First-principles data

ordered Cs0.5Rb1.5CuAs in Pm, monoclinic, Sn(As) (9-fold site), 12.5% Sn by DFT (PBEsol) -> cell spin magnetic moment 1 μ_B, maximum site-projected spin moment 0.121 μ_B
LaNiN in P42/mmc, tetragonal by HSE12s -> near-Fermi-level density of states (DOS, window half-width ≈ 0.4 eV) 0.107 states/eV per atom